First-principles data

compound & system & method & remark & result \\
\hline
short-circuited capacitor of tetragonal P4mm KNbO$_{3}$(001) with Ir-terminated IrAl(001) electrodes & 16 cation planes thick, ending in NbO2 below and KO above, CsCl-type IrAl strained to fit the film, abrupt single-domain model, polarized toward the top interface, at the interface that the polarization points away from & r2SCAN+rVV10 & not checked against measurements; the electrode is strained by up to 6.1% & interface distance d from the film's terminal cations to the electrode's first atomic layer 2.12 Å; out-of-plane buckling of the electrode's atomic layer adjacent to the film 0.01 Å; total Bader charge in the interface-side half of the electrode slab 0.57 e/nm²; average Bader charge of the film's outermost O atoms -1.15 e; maximum protrusion of film oxygen beyond the film's outermost cations 0.03 Å \\
a shorted capacitor of polar (Pca21) ZrO2 (111) between Ru(0001) electrodes & 6 cation planes thick, hcp Ru strained to fit the film, abrupt single-domain model, polarization counted from cubic fluorite, with 1/2 F added for each outermost cation at its top interface, polarized toward the top interface, at the interface that the polarization points toward & r2SCAN+rVV10 & not checked against measurements; the film became distorted at an interface; the film reconstructed here & interface distance d from the film's terminal cations to the electrode's first atomic layer 3.13 Å; out-of-plane buckling of the electrode's atomic layer adjacent to the film 0.20 Å; total Bader charge in the interface-side half of the electrode slab 1.43 e/nm²; average Bader charge of the film's outermost F atoms -0.77 e; average Bader charge of the film's outermost O atoms -1.28 e; maximum protrusion of film fluorine beyond the film's outermost cations 1.19 Å \\
a shorted capacitor of polar (Pca21) Hf0.5Zr0.5O2 (001) between RuAl(110) electrodes & 8 cation planes thick, ordered alloy, CsCl-type RuAl strained to fit the film, abrupt single-domain model, polarization counted from cubic fluorite, with 1/2 O added for each outermost cation at its top interface, polarized toward the top interface, at the interface that the polarization points toward & r2SCAN+rVV10 & not checked against measurements; the film reconstructed here & interface distance d from the film's terminal cations to the electrode's first atomic layer 2.62 Å; out-of-plane buckling of the electrode's atomic layer adjacent to the film 0.37 Å; total Bader charge in the interface-side half of the electrode slab 4.35 e/nm²; average Bader charge of the film's outermost O atoms -1.35 e; maximum protrusion of film oxygen beyond the film's outermost cations 1.26 Å \\
a shorted capacitor of polar (Pca21) Hf0.5Zr0.5O2 (001) between N-ended TiN(111) electrodes & 8 cation planes thick, ordered alloy, rock-salt TiN strained to fit the film, abrupt single-domain model, polarization counted from cubic fluorite, with 1/2 O removed for each outermost cation at its top interface, polarized toward the top interface, at the interface that the polarization points toward & r2SCAN+rVV10 & not checked against measurements; an electrode reconstructed; the film reconstructed here & interface distance d from the film's terminal cations to the electrode's first atomic layer 1.65 Å; out-of-plane buckling of the electrode's atomic layer adjacent to the film 0.21 Å; total Bader charge in the interface-side half of the electrode slab -7.08 e/nm²; average Bader charge of the film's outermost O atoms -1.28 e; maximum protrusion of film oxygen beyond the film's outermost cations -0.28 Å \\
short-circuited Pt(001)/BaTiO$_{3}$(001)/Pt(001) capacitor with a tetragonal P4mm film & 17 cation planes thick, ending in TiO2, fcc Pt strained to fit the film, abrupt single-domain model, with Nb in place of all the outermost cations at its top interface, polarized toward the top interface, at the interface that the polarization points away from & r2SCAN+rVV10 & not checked against measurements & interface distance d from the film's terminal cations to the electrode's first atomic layer 2.17 Å; out-of-plane buckling of the electrode's atomic layer adjacent to the film 0.02 Å; total Bader charge in the interface-side half of the electrode slab 0.48 e/nm²; average Bader charge of the film's outermost O atoms -1.14 e; maximum protrusion of film oxygen beyond the film's outermost cations 0.06 Å \\
a shorted capacitor of polar (Pca21) ZrO2 (001) between Mo(110) electrodes & 8 cation planes thick, bcc Mo strained to fit the film, abrupt single-domain model, polarization counted from cubic fluorite, with 1/2 O removed and 1/2 N added for each outermost cation at its top interface, polarized toward the top interface, at the interface that the polarization points away from & r2SCAN+rVV10 & not checked against measurements & interface distance d from the film's terminal cations to the electrode's first atomic layer 2.77 Å; out-of-plane buckling of the electrode's atomic layer adjacent to the film 0.27 Å; total Bader charge in the interface-side half of the electrode slab 2.88 e/nm²; average Bader charge of the film's outermost O atoms -1.25 e; maximum protrusion of film oxygen beyond the film's outermost cations 1.47 Å \\
ferroelectric o-phase (Pca21) HfO$_{2}$ (111) layer between two grounded Ru (0001) contacts & 10 cation planes thick, hcp Ru strained to fit the film, abrupt single-domain model, polarization counted from cubic fluorite, at the interface that the polarization points toward & r2SCAN+rVV10 & not checked against measurements & interface distance d from the film's terminal cations to the electrode's first atomic layer 2.80 Å; out-of-plane buckling of the electrode's atomic layer adjacent to the film 0.16 Å; total Bader charge in the interface-side half of the electrode slab -0.77 e/nm²; average Bader charge of the film's outermost O atoms -1.27 e; maximum protrusion of film oxygen beyond the film's outermost cations 0.79 Å \\
Mo(110)/w-Al$_{0.67}$Sc$_{0.33}$N(0001)/Mo(110) capacitor in short circuit & 8 cation planes thick, ordered alloy with zigzag chains of the rarer cation, bcc Mo strained to fit the film, abrupt single-domain model, with Pt in place of the metal of the electrode's first plane at its top interface, polarized away from the top interface, at the interface that the polarization points toward & r2SCAN+rVV10 & not checked against measurements; an electrode reconstructed & interface distance d from the film's terminal cations to the electrode's first atomic layer 2.60 Å; out-of-plane buckling of the electrode's atomic layer adjacent to the film 0.38 Å; total Bader charge in the interface-side half of the electrode slab -2.96 e/nm²; average Bader charge of the film's outermost N atoms -2.21 e; maximum protrusion of film nitrogen beyond the film's outermost cations -0.36 Å \\
Pt(111)/w-Al$_{0.67}$Sc$_{0.33}$N(0001)/Pt(111) capacitor in short circuit & 8 cation planes thick, ordered alloy with zigzag chains of the rarer cation, fcc Pt strained to fit the film, abrupt single-domain model, with Mo in place of the metal of the electrode's first plane at its top interface, polarized away from the top interface, at the interface that the polarization points toward & r2SCAN+rVV10 & not checked against measurements; an electrode reconstructed & interface distance d from the film's terminal cations to the electrode's first atomic layer 2.41 Å; out-of-plane buckling of the electrode's atomic layer adjacent to the film 0.11 Å; total Bader charge in the interface-side half of the electrode slab -5.94 e/nm²; average Bader charge of the film's outermost N atoms -2.18 e; maximum protrusion of film nitrogen beyond the film's outermost cations -0.51 Å \\
wurtzite Al$_{0.67}$Sc$_{0.33}$N(0001) film sandwiched between Ti-terminated TiN(111) electrodes under short-circuit conditions & 8 cation planes thick, ordered alloy with zigzag chains of the rarer cation, rock-salt TiN strained to fit the film, abrupt single-domain model, with 1/3 N removed and 1/3 O added for each outermost cation at its top interface, polarized toward the top interface, at the interface that the polarization points away from & r2SCAN+rVV10 & not checked against measurements; the electrode is strained by up to 5.6% & interface distance d from the film's terminal cations to the electrode's first atomic layer 2.46 Å; out-of-plane buckling of the electrode's atomic layer adjacent to the film 0.08 Å; total Bader charge in the interface-side half of the electrode slab 5.71 e/nm²; average Bader charge of the film's outermost N atoms -2.18 e; maximum protrusion of film nitrogen beyond the film's outermost cations 0.84 Å \\
shorted capacitor of tetragonal (P4mm) BaTiO$_{3}$ (001) on SrO-ended SrRuO$_{3}$(001) and under Au(001) & 17 cation planes thick, ending in TiO2, cubic perovskite SrRuO3 and fcc Au strained to fit the film, abrupt single-domain model, polarized away from the top interface, at the interface that the polarization points toward & r2SCAN+rVV10 & not checked against measurements & interface distance d from the film's terminal cations to the electrode's first atomic layer 1.87 Å; out-of-plane buckling of the electrode's atomic layer adjacent to the film 0.13 Å; total Bader charge in the interface-side half of the electrode slab 0.56 e/nm²; average Bader charge of the film's outermost O atoms -1.32 e; maximum protrusion of film oxygen beyond the film's outermost cations -0.10 Å \\
shorted Hf$_{0.5}$Zr$_{0.5}$O$_{2}$ FeCAP (Pca21 phase, (001) orientation) with ZrN(110) on both sides & 8 cation planes thick, ordered alloy, rock-salt ZrN strained to fit the film, abrupt single-domain model, polarization counted from cubic fluorite, at the interface that the polarization points toward & r2SCAN+rVV10 & not checked against measurements; the electrode is strained by up to 6.4%; an electrode reconstructed; the film reconstructed here & interface distance d from the film's terminal cations to the electrode's first atomic layer 1.99 Å; out-of-plane buckling of the electrode's atomic layer adjacent to the film 0.83 Å; total Bader charge in the interface-side half of the electrode slab 0.03 e/nm²; average Bader charge of the film's outermost O atoms -1.37 e; maximum protrusion of film oxygen beyond the film's outermost cations 0.68 Å \\
ferroelectric o-phase (Pca21) ZrO$_{2}$ (001) layer between two grounded W (110) contacts & 8 cation planes thick, bcc W strained to fit the film, abrupt single-domain model, polarization counted from cubic fluorite, with 1/2 H added for each outermost cation at its top interface, polarized toward the top interface, at the interface that the polarization points away from & r2SCAN+rVV10 & not checked against measurements & interface distance d from the film's terminal cations to the electrode's first atomic layer 2.79 Å; out-of-plane buckling of the electrode's atomic layer adjacent to the film 0.25 Å; total Bader charge in the interface-side half of the electrode slab 3.07 e/nm²; average Bader charge of the film's outermost O atoms -1.26 e; maximum protrusion of film oxygen beyond the film's outermost cations 1.40 Å \\
TaN/o-Hf$_{0.5}$Zr$_{0.5}$O$_{2}$/TaN stack in short circuit ((001)-oriented Pca2_1 film, Ta-terminated (111) electrodes) & 8 cation planes thick, ordered alloy, rock-salt TaN strained to fit the film, abrupt single-domain model, polarization counted from cubic fluorite, with 1/2 N added for each outermost cation at its top interface, polarized toward the top interface, at the interface that the polarization points toward & r2SCAN+rVV10 & not checked against measurements; an electrode reconstructed; the film became distorted at an interface; the film reconstructed here & interface distance d from the film's terminal cations to the electrode's first atomic layer 2.79 Å; out-of-plane buckling of the electrode's atomic layer adjacent to the film 0.27 Å; total Bader charge in the interface-side half of the electrode slab 9.38 e/nm²; average Bader charge of the film's outermost N atoms -1.73 e; average Bader charge of the film's outermost O atoms -1.33 e; maximum protrusion of film nitrogen beyond the film's outermost cations 1.44 Å \\
a shorted capacitor of polar (Pca21) HfO2 (111) between Ni(111) electrodes & 6 cation planes thick, fcc Ni strained to fit the film, abrupt single-domain model, polarization counted from cubic fluorite, at the interface that the polarization points away from & r2SCAN+rVV10 & not checked against measurements & interface distance d from the film's terminal cations to the electrode's first atomic layer 2.75 Å; out-of-plane buckling of the electrode's atomic layer adjacent to the film 0.42 Å; total Bader charge in the interface-side half of the electrode slab 1.32 e/nm²; mean magnetic moment in the electrode's first plane 0.74 μB; average Bader charge of the film's outermost O atoms -1.26 e; maximum protrusion of film oxygen beyond the film's outermost cations 1.26 Å \\
shorted capacitor of polar (Pca21) Hf0.5Zr0.5O2 (001) on Ti-ended TiN(111) and under Ta-ended TaN(111) & 8 cation planes thick, ordered alloy, rock-salt TiN and rock-salt TaN strained to fit the film, abrupt single-domain model, polarization counted from cubic fluorite, polarized away from the top interface, at the interface that the polarization points away from & r2SCAN+rVV10 & not checked against measurements; an electrode reconstructed; the film became distorted at an interface & interface distance d from the film's terminal cations to the electrode's first atomic layer 2.78 Å; out-of-plane buckling of the electrode's atomic layer adjacent to the film 0.10 Å; total Bader charge in the interface-side half of the electrode slab 4.97 e/nm²; average Bader charge of the film's outermost O atoms -1.35 e; maximum protrusion of film oxygen beyond the film's outermost cations 1.56 Å \\
wurtzite Al$_{0.86}$Sc$_{0.14}$N(0001) film sandwiched between N-terminated VN(111) electrodes under short-circuit conditions & single-domain film 8 cation planes thick, atomically sharp contacts, less abundant cation ordered in zigzag chains, rock-salt VN strained to match the film, interface at the tail of the polarization vector & r2SCAN+rVV10 & not checked against measurements; an electrode reconstructed & interface distance d from the film's terminal cations to the electrode's first atomic layer 3.11 Å; out-of-plane buckling of the electrode's atomic layer adjacent to the film 0.21 Å; total Bader charge in the interface-side half of the electrode slab 2.88 e/nm²; average Bader charge of the film's outermost N atoms -2.06 e; maximum protrusion of film nitrogen beyond the film's outermost cations 0.70 Å \\